First-principles data

| formula | case | theory | remark | isotropic ⁹¹Zr hyperfine coupling a [MHz] |
|---|---|---|---|---|
| baddeleyite (ZrO₂) | complex formed by an O monovacancy and a Sc-on-Zr substitution, charge +2, spin 1/2, on the O site with 3 Zr at a mean 2.09 Å, about C1 symmetry, nucleus: Zr with 6 O at 2.03 to 2.26 Å, 3.61 Å from the atom with the most spin | DD-PBE0 on HSE06 geometries | the isotropic part is numerically unsure by about 3 MHz; the isotropic part lacks core polarization | 1.68 |